{"compound": "NH₂/H-terminated AlN(101̄0) (one NH₂ on each surface Al, one H on each surface N)", "system": "band of the bend of NH bonded to Al and Hf (the higher in wavenumber of 2 such; one mode per cell) at the reacting site after the step N-H* + Hf(NEtMe)4 → N-Hf(NEtMe)3* + HNEtMe, 0.9 nm² cell", "method": "r2SCAN+rVV10", "remark": "noisy force constants; the product may have lower forms", "vibrational frequency in the harmonic approximation [1/cm]": 960}
{"compound": "monoclinic HfO₂", "system": "Ba_Hf–C_O complex, charge +2, at a 3-fold site of O, C1 symmetry, local vibrational mode: the 2nd highest of 3, mainly a stretch of O-C", "method": "HSE06 at r2SCAN's lattice", "remark": "its lab check passed, but had no case like this; the structure may be metastable in r2SCAN", "vibrational frequency in the harmonic approximation [1/cm]": 1245}
{"compound": "bixbyite In₂O₃", "system": "N_O–V_In complex, charge +4, C1 symmetry, local vibrational mode: the highest of 6 found about its light atoms", "method": "PBEsol at r2SCAN's lattice", "remark": "its lab check passed, but had no case like this; further local modes may be missing", "vibrational frequency in the harmonic approximation [1/cm]": 1478}
{"compound": "β-Si₃N₄(0001) surface terminated with 6.0 NH₂ and 6.0 NH per nm²", "system": "loss peak (mostly the scissor of NH2 bonded to two Si) in the infrared difference spectrum (after less before, reacting groups only, field normal to the surface, 20 cm-1 line width) of the step N-MoCl4* + NH3 → N-MoCl3(NH2)* + HCl (earlier: MoCl5 binds at N-H and loses Cl as HCl; one surface proton had also moved), 1.5 nm² cell", "method": "r2SCAN+rVV10", "remark": "such values missed their lab check in r2SCAN+rVV10; the product may have lower forms", "vibrational frequency in the harmonic approximation [1/cm]": 1580}
{"compound": "monoclinic ZrO₂", "space_group": "P2₁/c", "system": "Al_Zr–Hᵢ complex, charge 0, C1 symmetry, local vibrational mode: the highest of 2, mainly a stretch of O-H", "method": "PBEsol at r2SCAN's lattice", "harmonic vibrational frequency (72-site supercell, single k-point) [1/cm]": 3486}
{"compound": "HfZrO4", "space_group": "Pc", "system": "vacancy of Hf next to interstitial H, polar orthorhombic phase, Hf and Zr in alternate (001) planes, charge -3, C1 symmetry, local vibrational mode: the highest of 2, mainly a stretch of O-H", "method": "RPBE at r2SCAN's lattice", "vibrational frequency in the harmonic approximation [1/cm]": 3661}
{"compound": "SiO₂ (amorphous, surface OH: 4.1 nm⁻²)", "system": "band of the skeletal bend at N bonded to two C and Hf (mixed with the skeletal bend at Hf bonded to five C, two N and O; one mode per cell) at the reacting site before the step O-H* + O-Hf(C5H5)(NMe2)2* → (O)2Hf(C5H5)(NMe2)* + HNMe2 (earlier: HfCp(NMe2)3 binds at O-H and loses NMe2 as HNMe2), 1.5 nm² cell", "method": "rev-vdW-DF2", "remark": "such values missed their lab check in r2SCAN+rVV10; one small patch, and a learned potential made the glass; less sure, as it couples to atoms that were held", "vibrational frequency in the harmonic approximation [1/cm]": 306}
{"compound": "beta-Ga₂O₃", "system": "C_O–Hᵢ complex, charge +1, at a 3-fold site of O, C1 symmetry, local vibrational mode: the highest of 4, mainly a stretch of O-H", "method": "PBEsol at r2SCAN's lattice", "remark": "rough, as the stretch pulls hard on its neighbours", "harmonic vibrational frequency (80-site supercell, single k-point) [1/cm]": 1903}
{"compound": "hydroxylated α-Al₂O₃(0001) surface with 15.3 bridging OH groups per nm²", "system": "band of the symmetric C-H stretch of CH3 bonded to Si (3 modes per cell) at the reacting site after the step O-H* + SiMe3(NMe2) → O-SiMe3* + HNMe2, 1.4 nm² cell", "method": "r2SCAN+rVV10", "remark": "such values missed their lab check in r2SCAN+rVV10; the product may have lower forms", "mean harmonic wavenumber weighted by IR intensity [1/cm]": 2999, "0→1 transition wavenumber (Morse oscillator estimate) [1/cm]": 2870, "harmonic band position after H → D exchange [1/cm]": 2155}
{"compound": "Si(100)-p(2×2) (clean, buckled dimers)", "system": "band of the skeletal bend at N bonded to two C and Si (mixed with the motion of the slab's own bonds; skeletal bend at Si bonded to N and three Si; the lower in wavenumber of 2 such; one mode per cell) at the reacting site after the step Hf(NEtMe)4 → Hf(NEtMe)3* + NEtMe*, 1.2 nm² cell", "method": "rev-vdW-DF2", "remark": "the product may have lower forms; less sure, as it couples to atoms that were held", "vibrational frequency in the harmonic approximation [1/cm]": 362}
{"compound": "bare Ru(0001)", "system": "band of the skeletal bend at Ru bonded to C and 9 Ru (mixed with the skeletal bend at CH2 bonded to C and three Ru; antisymmetric Ru-C stretch of CH2 bonded to C and three Ru; one mode per cell) at the reacting site before the step Et* + H* → C2H6 (earlier: C2H6 dissociates at a bond to H), 1.0 nm² cell", "method": "r2SCAN+rVV10", "remark": "such values missed their lab check in r2SCAN+rVV10", "vibrational frequency in the harmonic approximation [1/cm]": 332, "harmonic band position after H → D exchange [1/cm]": 281}
{"compound": "gaseous Ba(OH)", "system": "name: hydroxobarium", "method": "ωB97X-D3(BJ)", "harmonic frequency ω_1 (of 4 modes, lowest first) [1/cm]": 387, "harmonic frequency ω_2 (of 4 modes, lowest first) [1/cm]": 389, "harmonic frequency ω_3 (of 4 modes, lowest first) [1/cm]": 512, "harmonic frequency ω_4 (of 4 modes, lowest first) [1/cm]": 3959}
{"compound": "OH/H-terminated GaN(101̄0) (one OH on each surface Ga, one H on each surface N)", "system": "band of the antisymmetric Ga-N stretch of NH bonded to three Ga (mixed with the skeletal bend at NH bonded to three Ga; skeletal bend at Ga bonded to three N and O; 11 modes per cell), 1.0 nm² cell", "method": "GGA-PBEsol", "remark": "less sure, as it couples to atoms that were held", "mean harmonic wavenumber weighted by IR intensity [1/cm]": 575}
{"compound": "4H-SiC", "system": "B_C–Cl_C complex, 4H polytype, charge 0, C1 symmetry, local vibrational mode: the only one, mainly a stretch of Si-B", "method": "HSE06 at r2SCAN's lattice", "remark": "may lie within the host's longitudinal optical band", "vibrational frequency in the harmonic approximation [1/cm]": 984}
{"compound": "gaseous GeCl3⁺", "system": "singlet, cation of: trichlorogermyl radical", "method": "ωB97X-D3(BJ)", "harmonic frequency ω_1 (of 6 modes, lowest first) [1/cm]": 147, "harmonic frequency ω_2 (of 6 modes, lowest first) [1/cm]": 147, "harmonic frequency ω_3 (of 6 modes, lowest first) [1/cm]": 156, "harmonic frequency ω_4 (of 6 modes, lowest first) [1/cm]": 449, "harmonic frequency ω_5 (of 6 modes, lowest first) [1/cm]": 565, "harmonic frequency ω_6 (of 6 modes, lowest first) [1/cm]": 565}
{"compound": "monoclinic ZnGaInO₄", "space_group": "P2/m", "system": "N_O–V_In complex, Ga and Zn ordered in rows, charge +4, C1 symmetry, local vibrational mode: the highest of 5", "method": "PBEsol at r2SCAN's lattice", "remark": "its lab check passed, but had no case like this; the structure may be metastable in r2SCAN", "vibrational frequency in the harmonic approximation [1/cm]": 1485}